Computed values

[r²SCAN+rVV10] bare Mo(110) surface, surface Mo atom (bonded to H and 10 Mo, and to Si of the adsorbate; level with the adsorbate-free surface's top heavy atom; one of 2 alike) beside the adsorbed product of the step SiH3(NiPr2) → SiH3* + NiPr2*, θ = 0.89 nm⁻² (remark: the product may have lower forms): length of the Mo–H bond = 1.84 Å, length of the shortest molybdenum–molybdenum bond = 2.70 Å, longest Mo–Mo bond = 3.17 Å, Mo–Si bond length to the adsorbate = 2.51 Å